DFT results

Crystal & Symmetry & Case & Theory & Remark & Result \\
\hline
MgTa$_{2}$N$_{4}$ & Cmcm & holes & HSE06 + SOC & - & Seebeck coefficient (1e+18 cm⁻³ doping, 300 K) 388 μV K⁻¹; Seebeck coefficient (1e+19 cm⁻³ doping, 300 K) 199 μV K⁻¹; Seebeck coefficient (1e+20 cm⁻³ doping, 300 K) 68 μV K⁻¹; Seebeck coefficient (1e+21 cm⁻³ doping, 300 K) 62 μV K⁻¹ \\
ThRhSb & F$\bar{4}$3m & holes & HSE06 + SOC & - & Seebeck coefficient (1e+18 cm⁻³ doping, 300 K) 450 μV K⁻¹; Seebeck coefficient (1e+19 cm⁻³ doping, 300 K) 260 μV K⁻¹; Seebeck coefficient (1e+20 cm⁻³ doping, 300 K) 121 μV K⁻¹; Seebeck coefficient (1e+21 cm⁻³ doping, 300 K) 69 μV K⁻¹ \\
Rb$_{3}$OBr & Pm$\bar{3}$m & electrons & HSE06 + SOC & - & Seebeck coefficient (1e+18 cm⁻³ doping, 300 K) -368 μV K⁻¹; Seebeck coefficient (1e+19 cm⁻³ doping, 300 K) -181 μV K⁻¹; Seebeck coefficient (1e+20 cm⁻³ doping, 300 K) -53 μV K⁻¹ \\
DyCuW$_{2}$O$_{8}$ & P$\bar{1}$ & holes & DFT-HSE06 & - & Seebeck coefficient (1e+18 cm⁻³ doping, 300 K) 640 μV K⁻¹; Seebeck coefficient (1e+19 cm⁻³ doping, 300 K) 442 μV K⁻¹; Seebeck coefficient (1e+20 cm⁻³ doping, 300 K) 251 μV K⁻¹; Seebeck coefficient (1e+21 cm⁻³ doping, 300 K) 98 μV K⁻¹ \\
rock-salt CaS & Fm$\bar{3}$m & electrons & HSE06 + SOC & - & Seebeck coefficient (1e+18 cm⁻³ doping, 300 K) -496 μV K⁻¹; Seebeck coefficient (1e+19 cm⁻³ doping, 300 K) -300 μV K⁻¹; Seebeck coefficient (1e+20 cm⁻³ doping, 300 K) -124 μV K⁻¹; Seebeck coefficient (1e+21 cm⁻³ doping, 300 K) -31 μV K⁻¹ \\
SrGa4O7 & C2/c & holes & r2SCAN + SOC & - & Seebeck coefficient (1e+18 cm⁻³ doping, 300 K) 693 μV K⁻¹; Seebeck coefficient (1e+19 cm⁻³ doping, 300 K) 494 μV K⁻¹; Seebeck coefficient (1e+20 cm⁻³ doping, 300 K) 295 μV K⁻¹; Seebeck coefficient (1e+21 cm⁻³ doping, 300 K) 83 μV K⁻¹ \\
CdZnSeS & R3m & holes & r2SCAN + SOC & The undoped crystal's own electrons and holes change the coefficient by 10 μV/K or more up to 10¹⁸ per cm³ at 900 K, and the second set's often at heavier doping and lower temperature too. Those values hang on the gap, and on giving electrons and holes the same relaxation time. r2SCAN usually makes a gap too narrow. HSE06 gives these bands a gap of 1.49 eV & Seebeck coefficient (1e+18 cm⁻³ doping, 300 K) 438 μV K⁻¹; Seebeck coefficient (1e+19 cm⁻³ doping, 300 K) 249 μV K⁻¹; Seebeck coefficient (1e+20 cm⁻³ doping, 300 K) 112 μV K⁻¹; Seebeck coefficient (1e+21 cm⁻³ doping, 300 K) 47 μV K⁻¹ \\
La$_{2}$Ti$_{2}$SiO$_{9}$ & C2/m & holes & r2SCAN + SOC & - & Seebeck coefficient (1e+18 cm⁻³ doping, 300 K) 693 μV K⁻¹; Seebeck coefficient (1e+19 cm⁻³ doping, 300 K) 495 μV K⁻¹; Seebeck coefficient (1e+20 cm⁻³ doping, 300 K) 297 μV K⁻¹; Seebeck coefficient (1e+21 cm⁻³ doping, 300 K) 110 μV K⁻¹ \\
KNdTe$_{2}$ & R$\bar{3}$m & holes & DFT-HSE06 & - & Seebeck coefficient (1e+18 cm⁻³ doping, 300 K) 494 μV K⁻¹; Seebeck coefficient (1e+19 cm⁻³ doping, 300 K) 299 μV K⁻¹; Seebeck coefficient (1e+20 cm⁻³ doping, 300 K) 128 μV K⁻¹; Seebeck coefficient (1e+21 cm⁻³ doping, 300 K) 29 μV K⁻¹ \\
melilite-type Ba$_{2}$ZnGe$_{2}$O$_{7}$ & - & electrons & HSE06 + SOC & - & Seebeck coefficient (1e+18 cm⁻³ doping, 300 K) -373 μV K⁻¹; Seebeck coefficient (1e+19 cm⁻³ doping, 300 K) -185 μV K⁻¹; Seebeck coefficient (1e+20 cm⁻³ doping, 300 K) -54 μV K⁻¹ \\
collinsite (Ca$_{2}$Mg(PO$_{4}$)$_{2}$·2H$_{2}$O) & - & electrons & r2SCAN + SOC & - & Seebeck coefficient (1e+18 cm⁻³ doping, 300 K) -402 μV K⁻¹; Seebeck coefficient (1e+19 cm⁻³ doping, 300 K) -211 μV K⁻¹; Seebeck coefficient (1e+20 cm⁻³ doping, 300 K) -68 μV K⁻¹ \\
MoSeS & P$\bar{6}$m2 & holes & HSE06 + SOC & - & Seebeck coefficient (1e+18 cm⁻³ doping, 300 K) 541 μV K⁻¹; Seebeck coefficient (1e+19 cm⁻³ doping, 300 K) 343 μV K⁻¹; Seebeck coefficient (1e+20 cm⁻³ doping, 300 K) 153 μV K⁻¹; Seebeck coefficient (1e+21 cm⁻³ doping, 300 K) 36 μV K⁻¹ \\
BiN$_{2}$F$_{3}$ & P2$_{1}$/m & holes & HSE06 + SOC & - & Seebeck coefficient (1e+18 cm⁻³ doping, 300 K) 716 μV K⁻¹; Seebeck coefficient (1e+19 cm⁻³ doping, 300 K) 517 μV K⁻¹; Seebeck coefficient (1e+20 cm⁻³ doping, 300 K) 319 μV K⁻¹; Seebeck coefficient (1e+21 cm⁻³ doping, 300 K) 118 μV K⁻¹ \\
NaScGe2O6 pyroxene & - & conduction-band electrons & r2SCAN + SOC & - & Seebeck coefficient (1e+18 cm⁻³ doping, 300 K) -402 μV K⁻¹; Seebeck coefficient (1e+19 cm⁻³ doping, 300 K) -212 μV K⁻¹; Seebeck coefficient (1e+20 cm⁻³ doping, 300 K) -68 μV K⁻¹ \\
Ba$_{5}$Bi$_{2}$O$_{2}$ & C2/m & holes & r2SCAN + SOC & The undoped crystal's own electrons and holes change the coefficient by 10 μV/K or more up to 10¹⁹ per cm³ at 900 K, and the second set's often at heavier doping and lower temperature too. Those values hang on the gap, and on giving electrons and holes the same relaxation time. r2SCAN usually makes a gap too narrow. HSE06 gives these bands a gap of 1.11 eV & Seebeck coefficient (1e+18 cm⁻³ doping, 300 K) 592 μV K⁻¹; Seebeck coefficient (1e+19 cm⁻³ doping, 300 K) 397 μV K⁻¹; Seebeck coefficient (1e+20 cm⁻³ doping, 300 K) 225 μV K⁻¹; Seebeck coefficient (1e+21 cm⁻³ doping, 300 K) 82 μV K⁻¹ \\
skutterudite CoAs$_{3}$ & Im$\bar{3}$ & electrons & r2SCAN + SOC & The undoped crystal's own electrons and holes change the coefficient by 10 μV/K or more up to 10¹⁹ per cm³ at 300 K, up to 10²⁰ at 600 K and up to 10²⁰ at 900 K, and the second set's often at heavier doping and lower temperature too. Those values, of which some even have their sign reversed, hang on the gap, and on giving electrons and holes the same relaxation time. r2SCAN usually makes a gap too narrow. HSE06 gives these bands a gap of 0.58 eV & Seebeck coefficient (1e+18 cm⁻³ doping, 300 K) -208 μV K⁻¹; Seebeck coefficient (1e+19 cm⁻³ doping, 300 K) -476 μV K⁻¹; Seebeck coefficient (1e+20 cm⁻³ doping, 300 K) -291 μV K⁻¹; Seebeck coefficient (1e+21 cm⁻³ doping, 300 K) -101 μV K⁻¹ \\